{"formula": "a-Al₂O₃ slab with 7.2 surface OH per nm²", "case": "reaction [C5HF6O2]* + Mo(CO)6 → [C5HF6O2]Mo(CO)5* + CO at a full inhibitor layer of hexafluoroacetylacetone (enol) (bound by Hhfac + OH* → C5HO2F6* + H2O; 2.7 per nm²), less one molecule per cell,, A = 1.11 nm² per cell", "xc": "HSE06-D3(BJ)//r2SCAN+rVV10", "remark": "not checked against measurements; one patch of a glass that a learned potential made; the slab has a lower form", "transition-state energy (relative to the separated reactants) [eV]": 1.42, "activation barrier (from the adsorbed state) [eV]": 1.81, "reaction energy (from the separated reactants to the adsorbed products) [eV]": 1.31, "reaction energy (from the separated reactants to the separated products) [eV]": 1.32}
{"formula": "isolated slab with 5 metal-atom layers built from bulk antipolar Pbca HfO₂ in the (211) orientation", "case": "indices based on a 10.0 × 5.2 × 5.0 Å unit cell, +3% in-plane biaxial strain, no adsorbates", "xc": "r2SCAN+rVV10", "remark": "not checked against measurements", "polar displacement of the cations relative to the anions in the film's middle (in-plane magnitude) [Å]": 0.097, "polar displacement of the cations relative to the anions in the film's middle (out-of-plane magnitude) [Å]": 0.019}
{"formula": "Σ29(520)[001] STGB in a bicrystal of fcc Ir", "xc": "r2SCAN", "remark": "not checked against measurements", "work of separation [J/m²]": 4.74}
{"formula": "Si", "case": "H interstitial complexed with the C interstitial (Hᵢ–Cᵢ), charge +1, Cs symmetry, local vibrational mode: the 6th highest of 7", "xc": "r2SCAN", "share of the mode's kinetic energy (on a Si 1.80 Å from the defect's C)": 0.38, "share of the mode's kinetic energy (on a nearby Si, the higher in share of 2 such)": 0.18, "share of the mode's kinetic energy (on a nearby Si, the lower in share of 2 such)": 0.12, "share of the mode's kinetic energy (on the defect's C)": 0.10, "share of the mode's kinetic energy (on a Si 1.92 Å from the defect's C, the higher in share of 2 such)": 0.06, "share of the mode's kinetic energy (on a Si 1.92 Å from the defect's C, the lower in share of 2 such)": 0.06}